We ran DFT-PBEsol on a (010)-oriented surface of GaAlPAs in Pmc21, orthorhombic (6.8 Å thin film) and found that its E_vac − E_CBM is 4.04 eV.

When the (11-20) surface of ZnHgSSe in P3m1 (4.1 Å film) is calculated with hybrid DFT (HSE06), the E_vac − E_CBM is 3.63 eV.

When a (001)-oriented surface of BaSeS3 in P21/m, monoclinic (13.6 Å thin film) is calculated with DFT-PBEsol, the E_vac − E_CBM is 3.92 eV.

When a freestanding sheet of Mg3ICl5 in P31m, trigonal (2 ML) is calculated with DFT (LDA), the E_vac − E_CBM is 2.51 eV.

When the (100) surface of Ga5AsSb4 in Imm2 (8.7 Å film) is calculated with WC, the E_vac − E_CBM is 3.87 eV.

When a (11-20)-oriented surface of ferroelectric lithium niobate (5.1 Å thin film) is calculated with DFT-PBEsol, the E_vac − E_CBM is 2.78 eV. In the lab, LiNbO3 (R3c) shows an electron affinity of 1.5 eV.

When a freestanding sheet of Sn2Ge2SeS7 is calculated with HSE06@PBE (remark: doubtful), the E_vac − E_CBM is 5.34 eV.

When a sheet of SnSb2Te4 is calculated with DFT-PBEsol, the E_vac − E_CBM is 4.30 eV.

We ran r2SCAN+D4 on a freestanding sheet of Sb4SSe2Te3 in Cm, monoclinic (3 ML) (remark: doubtful) and found that its E_vac − E_CBM is 4.84 eV.

We ran DFT-PBEsol on a (100)-oriented surface of HgCd2SSe2 in Imm2, orthorhombic (6.4 Å thin film) and found that its E_vac − E_CBM is 4.38 eV.

We ran vdW-DF2 on a (010)-oriented surface of TiGeO4 in Cmmm, orthorhombic (9.8 Å thin film) and found that its E_vac − E_CBM is 7.11 eV.

When a (110)-oriented surface of Al2YN3 in Cmc21, orthorhombic (10.0 Å thin film) is calculated with hybrid DFT (HSE06), the E_vac − E_CBM is 1.52 eV.